Computed values

1. TlCu2PdCl8 (P-1, #2): r²SCAN+rVV10 formation energy from the elements -0.8 eV/atom
2. Te6O11Cl2 (Cmcm, #63): r²SCAN+rVV10 formation energy from the elements -1.1 eV/atom